1. aqueous [B(HO2)(OH)2], trigonal planar, singlet, ligand bound by 1 O, protonated at O; ligand, in any protonation state: peroxide: ωB97M-V/SMD//B3LYP-D4 with 12 explicit outer waters total intrinsic atomic orbital charge on the outer waters 0.16 e
2. gas-phase oxidative-addition pathway from Ir(CH2CHCH2)(CO)2 + SiH2Cl2 to IrH(CH2CHCH2)(SiHCl2)(CO)2: ωB97X-D3(BJ) Hirshfeld charge on the Ir in the product 0.05 e
3. (0001) surface of β-Si3N4 with NH2 and NH coverages of 6.0 and 6.0 nm⁻², Cl atom (bonded to Al; one of 3 alike) of intact adsorbed AlCl3, adsorbate coverage of 0.67 per nm²: HSE06 ΔSCF on r2SCAN+rVV10 geometries (remark: its lab check passed, but had no case like this) core-level Cl 2p3/2 binding energy (from the vacuum level of the adsorbate-free surface, calibrated to one measured line) 203.16 eV
4. removal of one fluorine atom from an isolated PHF molecule to leave PH: r2SCAN-D4//ωB97X-D3(BJ) (remark: not checked against measurements) bond dissociation energy at 0 K 4.68 eV
5. an isolated pair of neutral Li and Ir atoms, lowest electronic state found, spin-unrestricted: scalar-relativistic r2SCAN expectation value of S² (1.5 Å apart) 2.02, expectation value of S² (1.6 Å apart) 2.02, expectation value of S² (1.8 Å apart) 2.01, expectation value of S² (2 Å apart) 2.01
6. ligand dissociation step Rh(acac)2* → Rh(acac)* + acac* over Rh(211), acac: acetylacetonate: RPBE//rev-vdW-DF2 (remark: this method puts whole depositions too far uphill) reaction energy (each species adsorbed separately) -0.55 eV
7. SiO/IrSi(011), Si-terminated, axes b < a < c: rev-vdW-DF2 (remark: this method missed its lab check on binding energies) harmonic free energy of adsorption at 10 Pa (200 °C) -1.96 eV, harmonic free energy of adsorption at 10 Pa (300 °C) -1.70 eV, harmonic free energy of adsorption at 10 Pa (400 °C) -1.45 eV
8. reaction Ni(CH2CHCH2)(Cp)* → Ni(CH2CHCH)(Cp)* + H* on Ni-terminated δ-Ni2Si(100) (axes b < a < c): rev-vdW-DF2 (remark: this method missed its lab check) activation barrier from the adsorbed reactant 0.45 eV, energy of the transition state relative to the gas-phase reactant -2.80 eV
9. amorphous InGaZnO4, O atom (bonded to 1 In, 2 Ga and 1 Zn; 2.76 Å from the defect) at an O vacancy (charge +2; the missing O was bonded to 2 In and 1 Zn; nearest metals Zn at 2.1 Å, In at 2.2 Å, In at 2.4 Å, Ga at 3.1 Å and Ga at 3.4 Å): LAK on r2SCAN geometries (remark: such values missed their lab check; a learned potential made the glass) quadrupole coupling C_Q of ¹⁷O 2.05 MHz
10. hcp Ru(0001) / Al3-terminated C15 Al2La(111) junction, bottom-up sequence, lattice matching 13:3 (surface cells), largest strain 1.1%, in-plane rotation of close-packed rows 16° per successive crystal: PBEsol (remark: the same calculation in r2SCAN missed its lab check; an idealized interface) work of adhesion (between the lower Ru and the upper Al2La) 3.85 J/m²
11. *CH2C → *CHC + *H over Cu(111): optB88-vdW//rev-vdW-DF2 (remark: the same calculation in rev-vdW-DF2 missed its lab check) activation barrier from the adsorbed reactant 1.27 eV
12. OH-terminated α-cristobalite SiO2(101) bearing 4.9 single Si–OH groups per square nanometer, Si atom (in Cl3H2HfO3Si; bonded to 3 O, and to O of the surface) of the adsorbed product of the step Si-O-H* + HfCl4 → Si-O-HfCl3* + HCl (earlier: SiCl4 binds at O-H and loses Cl as HCl, then H2O replaces the grafted group's Cl with OH, releasing HCl (three times)), adsorbate coverage of 0.61 per nm²: r2SCAN+rVV10 (remark: the product may have lower forms) shortest bond length Si-O 1.61 Å, longest bond length Si-O 1.63 Å, bond length Si-O (to the surface) 1.61 Å, height above the adsorbate-free surface's top heavy atom 1.1 Å
13. a free-standing (111) film of 5 cation layers cut from polar orthorhombic (Pca21) Hf0.5Zr0.5O2, polar axis c, Hf and Zr in alternate planes, with 1 H2O taken up on each face per 45 Å² cell: r2SCAN on r2SCAN+rVV10 geometries (remark: the same calculation in r2SCAN+rVV10 missed its lab check; includes the effect of the field from its faces' net charge) energy change from the bare film (per H2O taken up, negative if favorable) -1.585 eV
14. ZrO2 [No. 137], Al interstitial (Al_{i}): HSE06 (remark: a lower state may be missing; a further charge may be stable; this method missed its lab check) highest stable charge 3 e, lowest stable charge 0.00 e
15. amorphous Hf2Si2O5N2, reaction Si-N + H2O → Si-OH + H-N of one molecule with one Si-N bond, at one 1.69 Å bond picked as typical, with the attacked Si bonded to 3 O and 1 N, and the leaving N to 2 Si and 1 Hf at angles of 121° and 139° to the bond: transition-state theory on r2SCAN+rVV10 (remark: not checked against measurements; a learned potential made the glass; other bonds change too; the search is unsure in glasses with a metal; the attacked bond doesn't fully break; no tunnelling or back reaction) log10 of the rate per bond in s⁻¹ (in equilibrium with the gas at 1 bar, 400 °C) -10.1, log10 of the rate per bond in s⁻¹ (in equilibrium with the gas at 1 bar, 900 °C) -3.6
16. CH2NH* dissociation to CHNH* + H* on the CoSi2(110) surface exposing both Co and Si: harmonic transition-state theory on r2SCAN+rVV10//rev-vdW-DF2 (remark: the same calculation in rev-vdW-DF2 missed its lab check on barriers) log10 of the forward rate constant in s⁻¹ (200 °C) 8.0, log10 of the forward rate constant in s⁻¹ (300 °C) 8.8, log10 of the forward rate constant in s⁻¹ (400 °C) 9.4, log10 of the backward rate constant in s⁻¹ (300 °C, per site at unit coverages) 9.6, log10 of the reaction probability per collision from the gas (300 °C) 0.0
17. an isolated pair of neutral I and Bi atoms, lowest electronic state found, relative to the separate atoms: scalar-relativistic LDA (remark: not checked against measurements) interaction energy (0.9 Å apart) 607.9 eV, interaction energy (1 Å apart) 387.0 eV, interaction energy (1.1 Å apart) 250.0 eV
18. metal–ferroelectric–metal stack (P4mm BaTiO3 (001) film, TiC (001) electrodes, short-circuited), 16 cation planes thick, ending in TiO2 below and BaO above, rock-salt TiC strained to fit the film, abrupt single-domain model, polarized away from the top interface: TASK on r2SCAN+rVV10 geometries (remark: the same calculation in HSE06 missed its lab check; the electrode is strained by up to 8.2%; sensitive to the k-mesh; carriers spilled into the film in r2SCAN+rVV10, so barriers and fields reflect a pinned band edge, not the interface) electron barrier (interface that the polarization points away from) -0.13 eV, electron barrier (interface that the polarization points toward) -0.11 eV, hole barrier (interface that the polarization points away from) 2.75 eV, hole barrier (interface that the polarization points toward) 2.73 eV
19. a-InGaZnO (In:Ga:Zn = 1:1:2), O atom (bonded to 1 In, 1 Ga and 2 Zn; 3.09 Å from the defect) at an O vacancy (charge 0; the missing O was bonded to 1 Ga and 2 Zn; nearest metals Ga at 1.5 Å, Zn at 1.6 Å, Zn at 2.0 Å, Zn at 3.5 Å and Zn at 3.6 Å): HSE06 on r2SCAN geometries (remark: such values missed their lab check; a learned potential made the glass) quadrupole coupling C_Q of ¹⁷O -3.03 MHz
20. an O vacancy with added NH near the interface of amorphous Al2O3 on amorphous InGaZn4O7, 0.2 Å into the amorphous Al2O3 from interface 1: HSE06 (remark: one site in one model; the glass itself may hold the carrier; the passivant doesn't stay bonded at the defect; this method missed its lab check) transition level above valence band of amorphous InGaZn4O7 (+2/0) 0.92 eV
21. amorphous indium zinc oxide with an atomic In:Zn ratio of 1:5, H atom (of a hydroxyl; nearest O at 0.968 and 2.65 Å; its O has Zn at 1.98 Å (which has 4 O), Zn at 2.00 Å (4 O), Zn at 2.13 Å (4 O)) at interstitial H (charge +1; as a hydroxyl; nearest metals Zn at 2.5 Å, Zn at 2.5 Å, Zn at 2.6 Å, Zn at 2.7 Å and Zn at 2.8 Å): LAK on r2SCAN geometries (remark: such values missed their lab check, which had only other elements; a learned potential made the glass; includes a lasting rearrangement of the glass) quadrupole coupling C_Q of ²H 0.300 MHz, field-gradient asymmetry η 0.01
22. w-AlN:Sc with Sc at 41.7% of cation sites, (0001) epitaxial film, +3% biaxial strain, alloy modeled by one Al28Sc20N48 SQS: r2SCAN+rVV10 (remark: not checked against measurements) longitudinal sound speed along c at open circuit 7.96 km/s
23. Sr-doped antipolar orthorhombic Pbca HfO2 with 3.12% Sr on the cation sites and 1.56% charge-compensating O vacancies on the O sites, film constrained in plane to the (111) net of the polar phase, biaxially strained by +2%, own lowest-energy orientation, alloy modeled by one Hf31SrO63 SQS: r2SCAN+rVV10 (remark: not checked against measurements) energy relative to the polar Pca21 film -9.4 meV per formula unit
24. amorphous indium gallium oxide with an atomic In:Ga ratio of 1:2, Ga atom (bonded to 5 O at 1.89 to 1.99 Å), no defects, quench #1: r2SCAN (remark: such values missed their lab check; a learned potential made the glass) quadrupole coupling C_Q of ⁷¹Ga 19.9 MHz, field-gradient asymmetry η 0.38